{"compound": "nitrogen incorporated in place of oxygen in an amorphous Ga-Zn-O network (Ga-to-Zn ratio of 2 to 1)", "system": "mean over 6 sites with 3 Ga around the replaced O", "method": "hybrid DFT (HSE06)", "remark": "a learned potential made the glass; not checked against measurements, and a related check on crystals missed", "reaction energy of filling the O vacancy (negative if favourable) (from ½N2, charge 0 when empty and -1 when filled, Fermi level at the conduction band minimum) [eV]": -1.13, "reaction energy of filling the O vacancy (negative if favourable) (from ½N2, charge +2 when empty and -1 when filled, Fermi level at the conduction band minimum) [eV]": -2.12}